## LaAuZnSb₂ (lanthanum gold zinc antimonide) (#156)
r2SCAN meta-GGA results
theoretical density: 7.684 g/cm3
mean nearest-neighbour (NN) spacing: 2.787 Å
lattice parameter a: 4.607 Å
c-axis lattice parameter: 7.581 Å
mean radius of the first coordination shell around the antimony site: 2.961 Å

## Mn₂FeAl intermetallic (#225)
DFT (PBEsol) results
remark: not the ground state
theoretical density: 6.597 g/cm3
mean nearest-neighbour (NN) spacing: 2.507 Å
lattice parameter a: 5.789 Å
average nearest-neighbor distance at the 8-coordinate Mn site: 2.507 Å

## U₃Si (uranium silicide) (#139), initial space group C2/m
DFT (PBEsol) results
theoretical density: 16.76 g/cm3
mean nearest-neighbour (NN) spacing: 2.837 Å
lattice parameter a: 5.924 Å
c-axis lattice parameter: 8.379 Å
d_min(U–any atom): 2.762 Å
expt.: U3Si (ε, body-centred tetragonal, I4/mcm): density = 15.58 g/cm³ (theoretical density)

## HfTiRuNi intermetallic (#99)
r2SCAN meta-GGA results
theoretical density: 10.62 g/cm3
mean nearest-neighbour (NN) spacing: 2.664 Å
lattice parameter a: 3.128 Å
c-axis lattice parameter: 6.171 Å
average nearest-neighbor distance at the 14-coordinate Ni site: 2.866 Å

## Ni₅CuSb₂ (nickel copper antimonide) (#160), R3m atomic arrangement with 75% mixed pairs
r2SCAN meta-GGA results
theoretical density: 9.483 g/cm3
mean nearest-neighbour (NN) spacing: 2.483 Å
lattice parameter a: 4.129 Å
c-axis lattice parameter: 42.73 Å

## Ta₆V₂Pt intermetallic (#71)
r2SCAN meta-GGA results
theoretical density: 15.32 g/cm3
mean nearest-neighbour (NN) spacing: 2.752 Å
lattice parameter a: 3.302 Å
b-axis lattice constant: 9.467 Å
c-axis lattice parameter: 9.587 Å
average nearest-neighbor distance at the 14-coordinate Pt site: 2.983 Å

## Mn7Ni (Im-3m)
DFT (PBEsol) results
theoretical density: 8.799 g/cm3
mean nearest-neighbour (NN) spacing: 2.386 Å
lattice parameter a: 5.510 Å
average nearest-neighbor distance at the 8-coordinate Mn site: 2.386 Å

## TiPdGe (titanium palladium germanide) (#216)
r2SCAN meta-GGA results
theoretical density: 7.260 g/cm3
mean nearest-neighbour (NN) spacing: 2.564 Å
lattice parameter a: 5.921 Å
d_min(Pd–any atom): 2.564 Å

## SbInF₆ (#148)
r2SCAN meta-GGA results
theoretical density: 4.560 g/cm3
mean nearest-neighbour (NN) spacing: 2.102 Å
lattice parameter a: 5.387 Å
c-axis lattice parameter: 15.24 Å
average nearest-neighbor distance at the 6-coordinate Sb site: 2.189 Å

## RbKHgSb (P-6m2)
r2SCAN meta-GGA results
theoretical density: 4.772 g/cm3
mean nearest-neighbour (NN) spacing: 3.435 Å
lattice parameter a: 5.634 Å
c-axis lattice parameter: 11.32 Å
average nearest-neighbor distance at the 3-coordinate Hg site: 3.253 Å

## ScNbCoZn intermetallic (#99)
r2SCAN meta-GGA results
remark: doubtful: the cells may be in different spin or electronic states, so their differences needn't come from the stated change
theoretical density: 6.901 g/cm3
mean nearest-neighbour (NN) spacing: 2.678 Å
lattice parameter a: 3.103 Å
c-axis lattice parameter: 6.551 Å
average nearest-neighbor distance at the 13-coordinate Nb site: 2.841 Å

## PS2 (C2/m)
HSE06+D3 results
theoretical density: 2.461 g/cm3
mean nearest-neighbour (NN) spacing: 2.069 Å
lattice parameter a: 12.20 Å
b-axis lattice constant: 3.516 Å
c-axis lattice parameter: 6.623 Å
lattice angle β of the conventional cell: 115.4 deg